orthorhombic Co2Si2TaTi(100) surface (Pmn21), 7.3 Å film
functional: rSCAN
average DOS within approximately ±0.2 eV of the Fermi level: 0.987 states/eV per atom

cubic Fe(111) surface (Fm-3m), 3.9 Å film
functional: DFT-PBE
remark: doubtful
γ_surf: 2.53 J/m2
expt.: Fe (bcc, Im-3m): mean surface energy 2.1 J/m²

cubic Ag3Ca (Pm-3m)
functional: DFT-PBE
calculated band gap: 0.00 eV

orthorhombic IrSiTi (Pnma), Si_Ti[0], 24-atom cell, from the pure elements
functional: PET-OMat-S (machine-learned potential)
formation energy E_f: 3.22 eV

orthorhombic ordered SnS0.5Se0.5(100) surface (Pmn21), 6.2 Å film
functional: vdW-DF
remark: doubtful: it includes the strain energy of another functional's geometry
γ_surf: 0.43 J/m2

monoclinic AsGe2P3Zn2 (C2)
functional: DFT (r2SCAN)
direction-averaged hole mass m_h (harmonic mean): 0.210 m_e
ΔE_mix vs. I-42d ZnGeAs2 and I-42d ZnGeP2: 3.896 meV per atom

LuIn3 (Pm-3m)
functional: PBE+D3
average DOS within approximately ±0.2 eV of the Fermi level: 0.424 states/eV per atom

monoclinic Bi2Sb2Se3Te3 (Cm), sheet, 1 layer
functional: DFT (LDA)
remark: doubtful
conduction band minimum below the vacuum level: 4.81 eV

Sn2GeSiC2N8 (Pm)
functional: PET-OMat-S+D3(BJ) (machine-learned potential)
highest Γ-point phonon frequency of the simulation cell: 1285 cm^-1

trigonal AlAsGaN(11-20) surface (P3m1), 3.5 Å film
functional: DFT (LDA)
IP: 5.43 eV

rhombohedral AlInO3 (R3c)
functional: DFT (r2SCAN)
remark: doubtful: it includes the strain energy of another functional's geometry
enthalpy of formation: -2.50 eV/atom

orthorhombic Si4VZr (F222)
functional: SCAN
average DOS within approximately ±0.4 eV of the Fermi level: 0.308 states/eV per atom

tetragonal Ge3Si2Sn(100) surface (I-4m2), 8.1 Å film, hydrogen-capped
functional: PBE0@PBE
conduction band minimum below the vacuum level: 2.88 eV

orthorhombic CdGa2S4 (Ama2)
functional: PET-MAD-S 1.6 (machine-learned potential)
Debye temperature from elastic constants: 268.4 K
expt.: CdGa2S4 (phase not stated): Debye temperature 394 K (100 K, calorimetric, effective value from heat capacity at the stated temperature)

orthorhombic O4RuW (Cmmm)
functional: DFT-PBEsol
average DOS within approximately ±0.2 eV of the Fermi level: 0.467 states/eV per atom

monoclinic CdS2SeZn2 (Cm), P_S (site 4 of 4), 8.33% P
functional: DFT-PBE
remark: doubtful: the moment doesn't fit the electron count, so bands are partly filled on this k-mesh
net spin magnetization integrated over the cell: 0.600 μ_B
maximum local spin moment: 0.113 μ_B

monoclinic HgPb2Sn (Cm)
functional: PET-OMAD-S (machine-learned potential)
remark: doubtful
volume per atom: 27.5 Å³ per atom

monoclinic OP2Zr6 (C2/m)
functional: DFT-PBEsol
average DOS within approximately ±0.4 eV of the Fermi level: 0.609 states/eV per atom

tetragonal Cl4Cs2Pd (P4/mmm), v_Pd[0], 28-atom cell
functional: DFT-PBE
maximum local spin moment: 0.231 μ_B

tetragonal ordered Sc0.6Ga0.4N(110) surface (I4/mmm), 6.6 Å film
functional: DFT-PBE
IP: 3.72 eV

rhombohedral Cs2FI(11-20) surface (R-3m), 9.6 Å film
functional: HSE06@PBE
conduction band minimum below the vacuum level: 1.51 eV

rhombohedral C2Hf2N3Ti3 (R3m)
functional: DFT-PBEsol
average DOS within approximately ±0.4 eV of the Fermi level: 0.304 states/eV per atom

ordered Mg0.5Zn0.5F2, (100) film, about 13 Å thick ({110} on the underlying tetragonal axes), with H for the outermost F
functional: DFT-PBE
conduction band minimum below the vacuum level: 3.93 eV

TiAu2, (001) film, about 13 Å thick, with Hg for the outermost Au
functional: DFT-PBEsol
work function φ: 4.59 eV

In3NAs2 (I-4m2), (100) surface, 8.1 Å film
functional: DFT-PBEsol
γ_surf: 0.53 J/m2

CdZn3O4 (Pm)
functional: DFT-PBEsol
volume per atom: 12.9 Å³ per atom

GaAl2AsSb2 (P3m1), (11-20) surface, 8.6 Å film
functional: LAK
IP: 5.08 eV

monoclinic Al2GaLi3O6(010) surface (C2/m), 8.5 Å film
functional: DFT-PBE
remark: doubtful: it includes the strain energy of another functional's geometry
γ_surf: 1.88 J/m2

tetragonal FeMnNi2(100) surface (I-4m2), 5.2 Å film
functional: DFT-PBE
remark: not the ground state
work function φ: 4.36 eV

rhombohedral AsSb3 (R-3m), v_As[0], under +1.5% of biaxial strain in the (0001) plane, 32-atom cell
functional: DFT-PBE
average outward breathing displacement of the defect's nearest neighbours: -0.486 Å
greatest distance moved by any host atom: 0.487 Å

orthorhombic Al2Ga2InP5 (Imm2)
functional: PET-OMAD-S (machine-learned potential)
bulk modulus: 77 GPa

orthorhombic CoCuNi (Imm2)
functional: DFT-PBEsol
average DOS within approximately ±0.2 eV of the Fermi level: 1.167 states/eV per atom
mean Fermi velocity ⟨v_F⟩: 2.365 10⁵ m/s
spin polarization near the Fermi level: -72.63 %
maximum local spin moment: 1.660 μ_B